First-principles data

rev-vdW-DF2 run on H-adatom-decorated Hf_Mo in isolated 1L 2H-MoS2 (remark: the same atoms are lower as another defect; a lower bound, as the guest's own compounds aren't counted; not checked against measurements) finished: formation energy when neutral (Mo-rich, with Hf from hcp Hf and H from H2 gas) = 0.10 eV, formation energy when neutral (S-rich, with Hf from hcp Hf and H from H2 gas) = -2.57 eV
DFT-HSE06 run on an adatom of Ge on free-standing monolayer 2H-WSe2 (remark: not checked against measurements) finished: formation energy when neutral (from diamond-structure Ge) = 2.98 eV
rev-vdW-DF2 run on Mo_S defect in a free-standing 2H-WS2 monolayer (remark: not checked against measurements) finished: formation energy when neutral (from bcc Mo and α-S) = 5.62 eV